Computed values

According to r²SCAN, Rb₃Ba₂RhO₆ in C2/m, no. 12 has an average net Bader charge per Rb atom of 0.81 e, an average net Bader charge per Ba atom of 1.52 e, an average net Bader charge per Rh atom of 1.74 e and an average net Bader charge per O atom of -1.20 e. At the r²SCAN level, Ca2Au4Zn5 in Fmmm shows an average net Bader charge per Ca atom of 1.45 e, an average net Bader charge per Au atom of -0.96 e and an average net Bader charge per Zn atom of 0.19 e. At the r²SCAN+U+rVV10 level, Tl2MoBr4Cl2 in C2/m shows an average net Bader charge per Tl atom of 0.75 e, an average net Bader charge per Mo atom of 1.82 e, an average net Bader charge per Br atom of -0.53 e and an average net Bader charge per Cl atom of -0.59 e. At the r²SCAN level, YRh₂Pt₃ in Cmmm, no. 65 shows an average net Bader charge per Y atom of 1.94 e, an average net Bader charge per Rh atom of -0.12 e and an average net Bader charge per Pt atom of -0.56 e. According to r²SCAN, Rb₂Ti(PO₄)₂ in P-3, no. 147 has an average net Bader charge per Rb atom of 0.89 e, an average net Bader charge per Ti atom of 2.47 e, an average net Bader charge per P atom of 3.88 e and an average net Bader charge per O atom of -1.50 e. At the r²SCAN level, ThRuAsN in P4/nmm, no. 129 shows an average net Bader charge per Th atom of 2.36 e, an average net Bader charge per Ru atom of -0.21 e, an average net Bader charge per As atom of -0.44 e and an average net Bader charge per N atom of -1.71 e. According to r²SCAN+rVV10, VS₃ in P2₁/m, no. 11 has an average net Bader charge per V atom of 1.55 e and an average net Bader charge per S atom of -0.52 e. According to r²SCAN, La₅RhSi₂ in Pnma, no. 62 has an average net Bader charge per La atom of 1.17 e, an average net Bader charge per Rh atom of -1.97 e and an average net Bader charge per Si atom of -1.93 e. At the r²SCAN+U level, NiSeO4 in Pmn21 shows an average net Bader charge per Ni atom of 1.44 e, an average net Bader charge per Se atom of 2.97 e and an average net Bader charge per O atom of -1.10 e. At the r²SCAN level, KTl3Mo2O8 in P-3m1 shows an average net Bader charge per K atom of 0.87 e, an average net Bader charge per Tl atom of 0.81 e, an average net Bader charge per Mo atom of 2.67 e and an average net Bader charge per O atom of -1.08 e. At the r²SCAN level, LiSrAs in Pnma, no. 62 shows an average net Bader charge per Li atom of 0.86 e, an average net Bader charge per Sr atom of 1.38 e and an average net Bader charge per As atom of -2.24 e. According to r²SCAN, CoRh₅Ir₂ in I4/mmm, no. 139 has an average net Bader charge per Co atom of 0.47 e, an average net Bader charge per Rh atom of -0.06 e and an average net Bader charge per Ir atom of -0.09 e.